Calculated properties

isolated Sn adatom at a close-packed step edge of Ir(100) / r2SCAN+rVV10 / first-neighbour Ir distance at the step foot: 2.76 Å / Bader charge at the step's foot: 0.69 e / Hirshfeld local magnetic moment magnitude at the bottom of the step: 0.00 μ_B